Simulation summary

With r2SCAN with HSE06 band edges, we obtain for ZnS(110) covered by Cr₃Ga (remark: this method failed its lab check) an n-SBH of 1.52 eV and a p-SBH of 1.84 eV. Calculations on BAs(001) covered by LaC₂ with r2SCAN with HSE06 band edges (remark: this method failed its lab check) yield an n-SBH of 1.31 eV and a p-SBH of 0.45 eV. Calculations on RhSn2 on ZnSe(110) with r2SCAN with HSE06 band edges (remark: this method failed its lab check) yield an n-SBH of 1.08 eV and a p-SBH of 1.21 eV. Calculations on CdSe(0001) covered by VPd₃ with r2SCAN with HSE06 band edges (remark: this method failed its lab check) yield an n-SBH of -0.19 eV and a p-SBH of 1.60 eV. With r2SCAN with HSE06 band edges, we obtain for AlGaAs₂(001) covered by Er₃Si₅ (remark: this method failed a lab check: a barrier's change between two contacts on one III–V crystal; this method failed a lab check: a barrier's change between two nitrides or other such compounds on Si or Ge; 4f levels left out) an n-SBH of 0.41 eV and a p-SBH of 1.33 eV. With r2SCAN with HSE06 band edges, we obtain for 4H-SiC(000-1) covered by Ca₂N (remark: this method failed its lab check) an n-SBH of 2.94 eV and a p-SBH of 0.20 eV. Calculations on P42/n Hf3Ge(100) on P63mc ZnO(11-20) with r2SCAN+rVV10 with HSE06 band edges (remark: this method failed a lab check: a barrier's change between two metals on one substrate) yield an n-SBH of 0.02 eV and a p-SBH of 2.50 eV. Calculations on InGaAs₂(001) covered by Ti₂Pd with r2SCAN with HSE06 band edges (remark: this method failed its lab check) yield an n-SBH of -0.23 eV and a p-SBH of 0.75 eV. With r2SCAN+rVV10 with HSE06 band edges, we obtain for the PdTe(10-10)/SrY₂O₄(001) interface (remark: this method failed a lab check: a barrier's change between two metals on one substrate) an n-SBH of 2.73 eV and a p-SBH of 2.57 eV. Calculations on V5Si3 on Si(110), with segregated Pd with r2SCAN with HSE06 band edges (remark: this method failed its lab check) yield an n-SBH of 0.69 eV and a p-SBH of 0.43 eV. With r2SCAN+rVV10 with HSE06 band edges, we obtain for the NbP(001)/AlGaAs₂(100) [zincblende (110)] interface (remark: this method failed a lab check: a barrier's change between two metals on one substrate) an n-SBH of 1.08 eV and a p-SBH of 0.67 eV. Calculations on amorphous Y0.7Hf0.3O1.65 on GaN with r2SCAN with hybrid band edges (remark: a learned potential made the glass; this method failed a lab check: barrier for electrons) yield an E_c(Y₀.₇Hf₀.₃O₁.₆₅) - E_c(GaN) of 1.649 eV. Calculations on 3C-SiC(001) covered by NiSb₂ with r2SCAN with HSE06 band edges (remark: this method failed its lab check) yield an n-SBH of 0.35 eV and a p-SBH of 1.87 eV. Calculations on the CuAl(001)/Cu₂S(101) interface with r2SCAN+rVV10 with HSE06 band edges (remark: this method failed a lab check: a barrier's change between two metals on one substrate) yield an n-SBH of 0.59 eV and a p-SBH of 0.73 eV. Calculations on Zr3Au on Si(110) with r2SCAN with HSE06 band edges (remark: this method failed its lab check) yield an n-SBH of 0.31 eV and a p-SBH of 0.81 eV. Calculations on the PdAs₂(100)/AgGaSe₂(101) interface with r2SCAN+rVV10 with HSE06 band edges (remark: this method failed a lab check: a barrier's change between two metals on one substrate) yield an n-SBH of 0.44 eV and a p-SBH of 0.95 eV. With r2SCAN with HSE06 band edges, we obtain for Si(111) covered by NiSi₂, with interfacial Ir (remark: this method failed its lab check) an n-SBH of 0.70 eV and a p-SBH of 0.42 eV. With r2SCAN+rVV10 with HSE06 band edges, we obtain for the Ta(110)–Al₂O₃(0001) (corundum structure) interface an n-SBH of 4.12 eV. With r2SCAN+rVV10 with HSE06 band edges, we obtain for the Hf(10-11)/GaAs(110) interface (remark: this method failed a lab check: a barrier's change between two metals on one substrate) an n-SBH of 0.42 eV and a p-SBH of 0.89 eV. In experiments on Hf on GaAs, the Schottky barrier for electrons is 0.72 eV (300 K) and the Schottky barrier for holes is 0.68 eV (300 K). Calculations on the Pb(111)–ZrO₂(100) (polar orthorhombic hafnia structure) interface with r2SCAN+rVV10 with HSE06 band edges yield an n-SBH of 1.23 eV. Calculations on a film of a-Lu₀.₆Ga₀.₄O₁.₀₉N₀.₂₇ on SiGe with r2SCAN with hybrid band edges (remark: a learned potential made the glass; this method failed its lab check) yield an E_c(Lu₀.₆Ga₀.₄O₁.₀₉N₀.₂₇) - E_c(SiGe) of 1.302 eV and an E_v(SiGe) - E_v(Lu₀.₆Ga₀.₄O₁.₀₉N₀.₂₇) of 1.909 eV. Calculations on the Hf(10-10)/Bi₂In₄S₉(100) interface with r2SCAN+rVV10 with HSE06 band edges (remark: this method failed a lab check: a barrier's change between two metals on one substrate) yield an n-SBH of -0.08 eV and a p-SBH of 2.38 eV. With r2SCAN with HSE06 band edges, we obtain for Nb3Rh on AlGaAs2(110) (remark: this method failed its lab check) an n-SBH of 0.63 eV and a p-SBH of 1.10 eV. Calculations on the Yb(111)/HfS₂(0001) interface with r2SCAN+rVV10 with HSE06 band edges (remark: this method failed a lab check: a barrier's change between two metals on one substrate) yield an n-SBH of 0.30 eV and a p-SBH of 1.55 eV.